compound	space group	case	functional	calculated smallest direct gap [eV]
AuAgC₄P₄	P2/c	-	HSE06	1.943
PbMg4S3Se2	I4mm	-	HSE06	1.768
Ti₄SnS₁₀	C2/m	-	HSE06+D3	1.003
Mo4SeTe7	P3m1	-1.2% biaxial strain in the (0001) plane	r²SCAN+rVV10	0.727